Simulation summary

r²SCAN predicts that Y₂CoVN₄ (No. 14) has a volume of 12 Å³ per atom.
the RPA on formation and cohesion (on r2SCAN's orbitals) predicts that ScIrSi (Pnma) has a formation energy by the RPA of -1.14 eV per atom and a cohesive energy by the RPA of 6.36 eV per atom.
r2SCAN+U predicts that NiGaMoO₄ (No. 74) has a lead of parallel spins over the best other order of -96.6 meV per magnetic atom.
r2SCAN+rVV10 predicts that Si₃BP₅ (No. 8) has a formation energy of -0.2 eV per atom.
r²SCAN predicts that HfSi₂N₄ (No. 4) has a density of 5.54 g/cm³, an energy above competing phases of 98 meV/atom and a cohesive energy of 6.36 eV/atom.
HSE06 gives Be₃(BO₃)(CO₃)(OH) (No. 4) a theoretical least direct gap of 7.19 eV, a density of 1.93 g/cm³ and an energy above competing phases of 27 meV/atom.
r2SCAN+U gives chromic fluoride (No. 62) a formation energy of -3.0 eV per atom. Experiment gives CrF3 (R-3c) a formation enthalpy of -277 kcal/mol (298 K).
r2SCAN+rVV10 gives V₂MoSe₆ (No. 162) a formation energy of -0.7 eV per atom.
r2SCAN+U gives diiron nickel tetraoxide (No. 8) a density of 5.33 g/cm³ and an energy above competing phases of 46 meV/atom. In experiments on NiFe2O4 (Fd-3m), the density is 5.38 g/cm³ (theoretical (fully dense) density).
r²SCAN predicts that VCr₂Cu (No. 129) has a formation energy of 0.1 eV per atom.
r²SCAN predicts that Al₃O₄ (No. 15) has a formation energy of -3.0 eV per atom.
r2SCAN+rVV10 gives SnSe₇ (No. 1) a volume of 29 Å³ per atom.
r²SCAN predicts that tungsten silicide (No. 62) has a formation energy of -0.3 eV per atom. Experimentally, WSi2 (tetragonal, I4/mmm) has a formation enthalpy of -91.5 kJ/mol.
r2SCAN+U predicts that Cu₂SnO₄ (No. 141) has a volume of 12 Å³ per atom.
r²SCAN predicts that MnZrN₂ (No. 156) has a bulk modulus of 177 GPa.
r²SCAN gives MnNbN (No. 129) a volume of 12 Å³ per atom.